Computed values

At the r2SCAN+rVV10 level, wurtzite ZnO with Sn on 4.17% of the cation sites and compensating vacancies on 4.17% of the cation sites (stress-free, one quasi-random Zn44Sn2O48 cell, uniform polarization reversal through the layered hexagonal structure) shows a VTS per cation of 22.63 Å^3, a (c/a)_TS of 1.314 and a theoretical band gap (at the transition state) of 1.3 eV.

At the HSE06 on r2SCAN geometries level, a Ga atom (bonded to 4 O at 1.84 to 1.88 Å) in amorphous oxide of Ga and Zn in the atomic ratio 1:5 (quenched structure 4, no defects) (remark: such values missed their lab check; a learned potential made the glass) shows a ⁷¹Ga quadrupole coupling constant (C_Q) of 7.8 MHz.

At the RPBE//rev-vdW-DF2 level, the reaction SiHCl3* → SiCl3* + H* on Si-terminated NbSi2(10-12) precovered with 9.1 Cl per nm² (1.53 nm² cell) (remark: the surface itself rearranges; the layer rearranges into a lower form than its reference; an adsorbed state may be short-lived; the layer has a lower arrangement that the search missed; counts from the reactant's rearranged layer; the top may be too high, as its layer is in a higher form than the reactant's; the search may have missed a lower arrangement of the layer; may include a further rebuilding of the surface; the reactant is unbound in this method, so this means little) shows an activation energy from the adsorbed reactant of 2.83 eV.

According to hybrid DFT (HSE06), an O vacancy complexed with Sc at the Mg position in rock-salt MgO (charge 0, spin 1/2, about C2v symmetry, nucleus: Sc with 5 O at 2.13 to 2.25 Å, part of the defect and with the most spin) (remark: transition-metal guests' couplings missed their lab check; the orbital term is left out, and may be large) has an a_iso(⁴⁵Sc) of -52.8 MHz and an anisotropic hyperfine constant b of ⁴⁵Sc (A∥ = a + 2b) of -34.5 MHz.

According to HSE06 ΔSCF on HSE06+D3(BJ) geometries, an O atom (bonded to 3 Hf at 1.97 to 2.20 Å; 2.1 Å from the defect's centre; 3.3 Å into the amorphous HfO2 from the interface) at an O vacancy (charge 0; 4.2 Å into the amorphous HfO2 from the interface) in a stack of a-HfO2/ML-WS2 (remark: atoms' shifts narrowly missed their lab check; one small model of the interface) has an O 1s binding energy shift relative to the average inside the defect-free amorphous HfO2 of 0.16 eV.

At the harmonic transition-state theory on RPBE//rev-vdW-DF2 level, the reaction TaCp2N* → TaCpN* + (Cp)* on N-terminated ε-TaN(10-11) shows a log10 of the reverse reaction rate per site in s⁻¹ at unit coverages and 300 °C of 6.1.

At the hybrid DFT (HSE06) level, a Si DB (3 C back-bonds) with N on the Si site, SiO2/4H-SiC(11-20) near-interface (0.8 Å into the 4H-SiC from interface 2) (remark: one site in one model) shows an integrated spin density in charge state +1 of 1 Bohr magnetons, a length of the shortest bond formed by the N atom, with C, charge state +1 of 1.491 Å, a partial charge of the nitrogen atom from intrinsic atomic orbitals, charge state +1 of 0.00 e and a maximum Hirshfeld spin moment on a single atom (N), charge state +1 of 0.42 Bohr magnetons.

At the rev-vdW-DF2 level, sulfur replacing one molybdenum atom 2.3 Å below the tetragonal MoSi2(110) surface terminated by molybdenum and silicon (optimized geometry has S off its nominal site) (remark: this method missed its lab check on pure metals) shows an E_sub (S from H2S(g) − H2(g), Mo to Mo(s)) of 3.37 eV and a solute segregation energy (zero at the corresponding site 4.6 Å deep, negative where this site is more stable) of -1.19 eV.

According to hybrid DFT (HSE06), an O vacancy with 2 N in place of 2 O beside it near the interface of amorphous Al2O3 on amorphous InGaZnO4 (0.2 Å into the a-InGaZnO4 from interface 1) (remark: one site in one model; involves a charge at which two N have bonded as N2 or its anion; the defect moves or rebonds away from this site; includes a wider rearrangement of the stack; an unsure charge correction; its depth differs with its charge; this method missed its lab check) has a thermodynamic transition level ε(+6/+5) relative to the valence band maximum of amorphous InGaZnO4 of 1.70 eV, a thermodynamic transition level ε(+5/+4) relative to the valence band maximum of amorphous InGaZnO4 of 1.87 eV and a thermodynamic transition level ε(+4/+3) relative to the valence band maximum of amorphous InGaZnO4 of 2.24 eV.

At the ωB97M-V/SMD//B3LYP-D4 with no outer waters level, the uncharged aqueous species [Ru(CH2N5)(CH3N5)(OH)2(H2O)2] (octahedral, doublet, ligand bound by 2 ring N, protonated at ring N; ligand, in any protonation state: 5-aminotetrazolate) shows an orbital energy of the HOMO of -8.224 eV, a lowest unoccupied molecular orbital (LUMO) energy (state may be diffuse) of 0.084 eV, a continuum solvation free energy ΔG_solv of -185.0 kJ/mol and a molecular dipole moment of 9.17 D.

At the r2SCAN+rVV10//rev-vdW-DF2 level, the reaction Ru(cymene)(chd)* → Ru(cyclo[C(CH(CH2)(CH3))CHCHC(CH3)CHCH])(chd)* + H* on Ru(10-15) precovered with 0.6 cymene per nm² (1.69 nm² cell, chd: 1,3-cyclohexadiene, cymene: p-cymene) (remark: the same calculation in rev-vdW-DF2 missed its lab check on clean surfaces' barriers; an adsorbate's ring lies on the surface, and has nearly left its metal; it may split as it lands; the search may have missed a lower arrangement of the layer) shows an activation energy from the adsorbed reactant of 0.62 eV.

At the HSE06 at r2SCAN's lattice level, Hf on Ga's site next to interstitial O in β-Ga2O3 (space group C2/m) (charge +1, at a 6-fold site of Ga and a 3-fold site of O, C1 symmetry, atom: the defect's O, with 1 O, 1 Ga and 1 Hf as neighbours) shows a highest local vibrational mode (LVM) frequency with only this atom allowed to move of 660 1/cm.

According to rev-vdW-DF2, CH3CHCHC(a) → CH3CCHC(a) + H(a) on RuAl(110)-Al/Ru has a C-H bond length in the transition state (breaking bond) of 1.54 Å, a ν‡ (magnitude of the imaginary frequency, fixed slab) of 796 1/cm, a net Bader charge of the adsorbate at the transition state of -1.41 e and a zero-point energy contribution to the forward activation barrier of -0.15 eV.

According to DFT (r2SCAN), a Ga atom (bonded to 5 O; 3.84 Å from the defect) at an O vacancy holding one H (charge -1; as H on metal; the missing O was bonded to 1 In, 1 Ga and 1 Zn; nearest metals In at 1.8 Å, Zn at 2.1 Å, Ga at 2.3 Å, In at 3.2 Å and In at 3.3 Å) in amorphous InGaZnO_x (In/Ga/Zn molar ratio 2/3/1) (remark: such values missed their lab check; a learned potential made the glass; it may ionize in a larger cell; metals trap two of the electrons, and in HSE06 such forms are almost never as stable as charge +1; includes a lasting rearrangement of the glass) has a ⁷¹Ga quadrupole coupling constant (C_Q) of -11.5 MHz and a η (EFG) of 0.69.

At the r2SCAN-D4//ωB97X-D3(BJ) level, the gas-phase reaction ScCl3 + PH3 → Sc(PH2)Cl2 + HCl (remark: the same calculation in ωB97M-V missed its lab check on transition metals' reaction enthalpies) shows a ΔrH(298 K) of 156.9 kJ/mol.

At the hybrid DFT (HSE06) level, N on Si's site with added H near the interface of SiO2 on Si0.75Ge0.25(001) strained to Si (3.8 Å into the Si0.75Ge0.25 from interface 1) (remark: one site in one model; the passivant doesn't stay bonded at the defect; not checked against measurements) shows an EB for H relative to H_i 8.3 Å into Si0.75Ge0.25 (EF at Si0.75Ge0.25 VBM, EB > 0 bound) of 1.82 eV, a binding energy of H (positive for bound) referenced to the H interstitial 8.3 Å deep in Si0.75Ge0.25, EF at midgap of Si0.75Ge0.25 of 2.26 eV and a H binding energy, interstitial reference 8.3 Å into the Si0.75Ge0.25 (positive = bound), n-type limit with EF at the Si0.75Ge0.25 CBM of 1.34 eV.

At the hybrid DFT (HSE06) level, an added N atom (bonded to 2 O at 1.32 to 1.33 Å and 1 Hf at 2.22 Å; 0.8 Å into the amorphous In2O3 from the interface) at an O vacancy with added NH (charge +5; spin moment 1 μB; 1.3 Å into the amorphous In2O3 from the interface) in a stack of amorphous HfO2 on amorphous In2O3 (remark: one small model of the interface; includes a wider rearrangement of the stack; atoms move off their sites; the passivant doesn't stay bonded at the defect) shows an IAO atomic charge of nitrogen in the electronic ground state of 0.14 e.

At the PBEsol on HSE06 geometries level, W on Hf's site next to a vacancy of O in monoclinic HfO2 (space group P21/c) (charge -2, spin 1, on the O site with 3 Hf at a mean 2.08 Å, about C1 symmetry, nucleus: Hf with 6 O at 2.07 to 2.40 Å and 1 W at 2.77 Å, 2.77 Å from the atom with the most spin) (remark: the ground state is unsure) shows an integrated spin magnetization in the atom's Voronoi volume of 0.126 electrons.

At the CCSD(T)//ωB97X-D3(BJ) level, the gas-phase protolysis GeH3OCH3 + CH3OH → GeH2(OCH3)2 + H2 shows a ΔrH(298 K) of -39.8 kJ/mol.

According to r2SCAN on HSE06 geometries, Al at the Y position in C-type O3Y2 (charge +2, spin 1, on the Y site with 6 O at a mean 2.28 Å, about C2 symmetry, nucleus: Al with 4 O at 1.82 to 1.86 Å, part of the defect, 2.89 Å from the atom with the most spin) has a quadrupole coupling constant CQ(²⁷Al) of -1.94 MHz and an integrated spin magnetization in the atom's Voronoi volume of -0.011 electrons.

According to HSE06 on r2SCAN geometries, a Ga atom (neighbours O at 1.82, 1.87, 1.88 and 1.89 Å; nearest metal Ga at 2.89 Å; 6.57 Å from the defect) at an O vacancy holding one H (charge 0; as H on metal; the missing O was bonded to 1 In and 2 Ga; nearest metals Ga at 1.8 Å, Ga at 2.2 Å, In at 2.2 Å, Ga at 2.9 Å and Ga at 3.3 Å) in amorphous In-Ga oxide (In:Ga = 1:5) (remark: not checked against measurements; a learned potential made the glass; it may ionize in a larger cell; this method's Ga and In couplings were 30 to 70% too small in two measured radicals; the isotropic part lacks core polarization; this form is never the stable one in HSE06) has a ⁶⁹Ga isotropic hyperfine coupling constant of 111 MHz, a ⁶⁹Ga principal hyperfine coupling (smallest in magnitude) of 108 MHz, a principal ⁶⁹Ga HFCC (middle in magnitude) of 108 MHz and a ⁶⁹Ga hyperfine principal value (largest in magnitude) of 116 MHz.

According to r2SCAN+rVV10, the band of the N-C stretch of CH2 bonded to C and N (mixed with the rock of CH3 bonded to C; the 2nd highest in wavenumber of 4 such; one mode per cell) at the reacting site after the step Hf(NEtMe)4 → Hf(NEtMe)3* + NEtMe* on clean β-Si3N4(0001) slab (cell covering 1.5 square nanometres) (remark: the product may have lower forms) has a mean bond distance of the stretching bonds of 1.509 Å, a longitudinal interatomic force constant (Cartesian IFC) of the bond of 13.2 eV/Å² and a contribution of the assigned motion to the band of 34 %.

According to DFT (r2SCAN), C substituting for Si at the coincidence interface of C54 TiSi2(001) with Ru(0001) (substituting for Si 1.0 Å from the interface plane, one solute atom per 0.79 nm², matched at 1:3 surface cells, rotated by 29.9°, Ru strained by 2% and 1.4%, with a the shortest axis and c the longest) (remark: not checked against measurements; an idealized interface, with no sites tried inside the Ru; the solute relaxes over 1 Å off that site) has a segregation energy from its most stable form, off the lattice sites beside an empty Si site, in bulk TiSi2 (negative if bound) of -0.54 eV.

According to r2SCAN with half a core hole, an O atom (neighbours In at 2.01 Å (which has 5 O), In at 2.08 Å (5 O), In at 2.59 Å (6 O)) in low-density a-InGaZnO4 (ρ = 5.53 g/cm³) (non-defective cell, melt-quench realization 4, spectrum broadened by 1 eV, photon energies calibrated using the experimental ZnO peak) (remark: such values missed their lab check; a learned potential made the glass) has an O K-edge onset energy (σ = 0.25 Mb) of 530.35 eV, a center of gravity of the O K-edge absorption from 528 to 548 eV of 538.15 eV, an energy position of peak 1 of 4 in the O K-edge X-ray absorption near-edge structure of 532.3 eV, an O K-edge photoabsorption peak location (no. 2 of 4) of 535.7 eV, a position of the 3rd of 4 oxygen K-edge X-ray absorption peaks of 539.0 eV and a position of the 4th of 4 absorption peaks at the O K edge of 545.4 eV.

At the DFT-PBEsol level, Sc diffusion along the Σ5(310)[001] STGB in fcc Rh (remark: the same calculation in r2SCAN missed its lab check) shows a solute segregation energy from the preferred site in bulk rhodium (negative for binding) of -0.88 eV.

At the harmonic transition-state theory on r2SCAN+rVV10//rev-vdW-DF2 level, transfer of the cyclo-CCHCHCHCHCH ligand from the Mo adatom of Mo(cyclo-CCHCHCHCHCH)* to the Mo(110) surface (remark: the same calculation in rev-vdW-DF2 missed its lab check on barriers; an adsorbate's ring lies on the surface, and has nearly left its metal) shows a log10 k_fwd (s⁻¹) at 200 °C of 6.1, a log10 k_fwd (s⁻¹) at 300 °C of 7.3 and a log10 k_fwd (s⁻¹) at 400 °C of 8.2.

At the transition-state theory with Eckart tunneling on ωB97M-V//ωB97X-D3(BJ) level, the gas-phase oxygen transfer IrCl3 + N2O → IrOCl3 + N2 (remark: this method missed its lab check on rates; needs a change of spin, so may be far slower; strong spin-orbit coupling is left out; a far lower saddle may exist) shows a triplet-channel log₁₀[k∞(100 °C)/(cm³ molecule⁻¹ s⁻¹)] of -20.5, a triplet-channel log₁₀[k∞(200 °C)/(cm³ molecule⁻¹ s⁻¹)] of -18.9, a triplet-channel log₁₀[k∞(300 °C)/(cm³ molecule⁻¹ s⁻¹)] of -17.8 and a triplet-channel log₁₀[k∞(400 °C)/(cm³ molecule⁻¹ s⁻¹)] of -17.0.

According to DFT (r2SCAN), an Li atom dissolved interstitially in amorphous Hf41Si11N48 (starting positions at the largest voids, after relaxation, mean over sites) (remark: a learned potential made the glass) has a net Bader charge on Li at the saddle point of the lowest-barrier jump of 0.85 e, an atoms-in-molecules (AIM) volume of Li at the saddle of the easiest diffusion jump of 3.2 Å^3, a magnetic moment of Li at the easiest hop's saddle of 0 Bohr magnetons and a NN distance of Li (saddle point, lowest-barrier hop) of 1.99 Å.

At the hybrid DFT (HSE06) level, an N vacancy near the interface of amorphous Al2O3 on amorphous Si3N4 (5.2 Å into the amorphous Si3N4 from interface 2, at a site bonded to 3 Si) (remark: one site in one model; the defect moves or rebonds away from this site; its rebonding leaves an atom further out short of a bond) shows an integrated spin density in charge state +3 of 0.00 Bohr magnetons and a R_min(Si-Si) across the vacancy (charge +3) of 2.81 Å.

According to optB88-vdW//rev-vdW-DF2, the reaction Ir(cod)(Cp)* → Ir(cod)* + (Cp)* on Ir(111) precovered with 5.6 CO per nm² (1.61 nm² cell, cod: 1,5-cyclooctadiene) (remark: the same calculation in rev-vdW-DF2 missed its lab check on clean surfaces' barriers; the path may rise further; any barrier to entering the layer is left out; only an estimate, as no saddle converged) has a transition-state level on the energy profile, with the gas-phase reactant as zero of -0.70 eV.

At the collision-limit rate theory on PBE0-D3(BJ)//ωB97X-D3(BJ) level, the gas-phase reaction ScCl3 + CH3CH2OH → Sc(CH3CH2O)Cl2 + HCl (remark: the same calculation in ωB97M-V missed its lab check on rates; no saddle was found, and the real rate may be far lower; the pair may be trapped as a complex) shows a common logarithm of an upper bound on the second-order rate coefficient in cm³ molecule⁻¹ s⁻¹ at 100 °C in the infinite-pressure limit of -11.0, a common logarithm of an upper bound on the second-order rate coefficient in cm³ molecule⁻¹ s⁻¹ at 200 °C in the infinite-pressure limit of -10.7, a common logarithm of an upper bound on the second-order rate coefficient in cm³ molecule⁻¹ s⁻¹ at 300 °C in the infinite-pressure limit of -10.4 and a common logarithm of an upper bound on the second-order rate coefficient in cm³ molecule⁻¹ s⁻¹ at 400 °C in the infinite-pressure limit of -10.3.

At the BEEF-vdW on rev-vdW-DF2 geometries level, an ordered monolayer of the aminosilane C12H29NSi (O-H* + R-SiMe2(NMe2) → O-SiMe2R* + HNMe2, R = octyl) on Si(111), with one OH on each top Si atom (molecules packed at 2.61 per nm², 1 to a cell) (remark: not checked against measurements) shows a reaction energy per molecule relative to the uncoated surface and gas-phase molecules (negative = favorable) of -1.13 eV.